First-principles data

Within DFT-PBEsol, KAgO₂ in Pmmm (-2% biaxial strain in the (001) plane) is found to have an electron band mass of 0.69 m₀. Within DFT-r2SCAN, Bi₆O₈S in R-3 is found to have an electron band mass of 0.47 m₀. BaCr2O5 in Pmmn was studied in DFT-r2SCAN (remark: doubtful), where its electron band mass equals 5.39 m₀. Within HSE06+D3, C₆H₁₁AuCl₂S₃ in P2₁2₁2₁ (-1% uniaxial strain along [001]) is found to have an electron band mass of 2.12 m₀. Within DFT-HSE06, MgTiIrAl in F-43m is found to have an electron band mass of 0.91 m₀. Within r²SCAN+rVV10, LiMgSeH in R-3m is found to have an electron band mass of 0.59 m₀. HfNF in R-3m was studied in DFT-r2SCAN (remark: doubtful: two programs disagree under PBEsol), where its electron band mass equals 0.95 m₀. GaAlP₂ in P-4m2 (at 2 GPa) was studied in SCAN, where its electron band mass equals 0.41 m₀. Ag₂AlH₅ in P4/mmm was studied in DFT-HSE06, where its electron band mass equals 0.47 m₀. Within DFT-PBEsol, Rb₂K₂CdBi₂ in R-3m (+2% biaxial strain in the (10-10) plane) (remark: doubtful: the gap is so narrow that the bands may be inverted) is found to have an electron band mass of 0.17 m₀. PNi₂GaO₆ in R3 was studied in DFT-HSE06, where its electron band mass equals 0.40 m₀. Within DFT-r2SCAN, RaBi₂O₆ in P-31m is found to have an electron band mass of 0.41 m₀.